Within harmonic transition-state theory on rev-vdW-DF2, the reaction N2H4* → 2 NH2* on Ir(111) precovered with 1.9 hfac per nm² (1.61 nm² cell, hfac: hexafluoroacetylacetonate) (remark: this method missed its lab check on clean surfaces' barriers; the barrier may be too low, as DFT didn't follow the whole path) is found to have a log10 k_fwd (s⁻¹) at 200 °C of 8.9, a log10 k_fwd (s⁻¹) at 300 °C of 9.8 and a log10 k_fwd (s⁻¹) at 400 °C of 10.3.
Within r2SCAN on r2SCAN+rVV10 geometries, a Ti atom (in Cl2Ti; bonded to 2 Cl, and to 4 Pt of the surface) of the adsorbed product of the step TiCl3* → TiCl2* + Cl* (earlier: TiCl4 dissociates at its bond to Cl) on pristine Pt(111) (surface concentration Γ = 0.94 nm⁻²) (remark: the program warned about the relaxation's electronic state; the product may have lower forms) is found to have an atoms-in-molecules (AIM) charge on Ti in the ground state of 1.77 e, a Bader charge on Ti in the core-hole state, including the charge of the hole of 1.43 e and an adsorbate's uptake of Bader electrons in response to core ionisation (overstates the charge transfer) of 1.19.
B on Ga's site next to Be on Ga's site in wurtzite GaN (space group P63mc) (charge 0, Cs symmetry, local vibrational mode: the 7th highest of 11, in a phonon gap) was studied in DFT-r2SCAN, where its squared amplitude of the normalised mass-weighted eigenvector on one N atom at a distance of 1.71 Å from the defect Be equals 0.16, its squared amplitude of the normalised mass-weighted eigenvector on one N atom at a distance of 1.70 Å from the defect Be equals 0.16, its fraction of the mode's kinetic energy localized on the defect's Be atom equals 0.14, its fraction of the mode's kinetic energy localized on the defect's B atom equals 0.09, its squared amplitude of the normalised mass-weighted eigenvector on one N atom at a distance of 1.65 Å from the defect B equals 0.07 and its squared amplitude of the normalised mass-weighted eigenvector on one N atom at a distance of 1.66 Å from the defect B equals 0.06.
Within PBE0-D3(BJ) on r2SCAN+rVV10 geometries, the reaction P-O + HCl → P-Cl + H-O of one molecule with one P-O bond in B- and P-doped silica glass with B:P:Si = 3:2:14 (simulated as Si₂₈B₆P₄O₇₅) (one typical site, d(P–O) = 1.56 Å, ∠P–O–Si = 138°, attacked P coordination 4 O, leaving O coordination 1 P + 1 Si) (remark: the same calculation in r2SCAN+rVV10 missed its lab check on reaction energies; the glass is a bond-switching model) is found to have a ΔE_rxn (vs. free molecule + empty glass, negative = favourable) of 0.62 eV.
Within HSE06-D3(BJ)//r2SCAN+rVV10 with a ωB97M-V cluster correction, the etch step (*N)2SiF2 + HF(g) + HF(g) → (*N)SiF3 + *NH + HF(g) (HF breaking the Si-N back bond, with a second HF as the proton's relay; once the site has reacted with 1 HF) on a-Si₃N₄ with 4.3 NH₂/nm² and 4.3 NH/nm² (Si site, starting coordination 2 F (1.59, 1.61 Å) + 2 N (1.73, 1.75 Å), rupture of the 1.73 Å bond, lateral cell area 1.16 nm²) (remark: r2SCAN+rVV10 missed its lab check on barriers; a higher saddle may lie on the way; its edge-sharing tetrahedra may be unusually reactive; one patch of a glass that a learned potential made; one site of one small amorphous model; the surface is metastable, as it has a lower form) is found to have a TS energy relative to isolated reactants of 0.08 eV and a backward activation energy E_a,b (adsorbed products as reference) of 0.98 eV.
Within TASK, vacant O site near the boundary between Al₂SiO₅ and GaN(0001) (d = 2.5 Å into a-Al₂SiO₅ from interface 2 (GaN N face (0001̄) / Al₂SiO₅), site bonded to 1×Al + 1×Si) (remark: one site in one model; a nearby site is lower; a lower state of another sort isn't counted; not converged with the cell's size; a lower structure may be missing; the same calculation in HSE06 missed its lab check) is found to have an effective correlation energy U for defect charge q = +1 of -0.26 eV.
An O atom (bonded to 2 In and 1 Ga at 1.84 to 2.13 Å) in amorphous In-Ga oxide (In:Ga = 2:1) (defect-free, quenched sample 3) was studied in DFT-r2SCAN (remark: such values missed their lab check; a learned potential made the glass), where its ¹⁷O C_Q equals 3.03 MHz and its electric-field-gradient (EFG) asymmetry η equals 0.52.
Within PBEsol on HSE06 geometries, the N–Y complex (NO–YTi) in anatase TiO₂ (charge -1, spin 1/2, about C2v symmetry, nucleus: O with 3 Ti at 1.84 to 2.01 Å, 3.91 Å from the atom with the most spin, mean of 2 alike) (remark: this charge is never the stable one) is found to have a ¹⁷O Fermi contact term of 1.91 MHz, a ¹⁷O anisotropic hfi parameter (A∥ − a)/2 of 0.15 MHz, a ¹⁷O nuclear quadrupole coupling e²Qq/h of -0.39 MHz and an integrated spin magnetization in the atom's Voronoi volume of -0.001 electrons.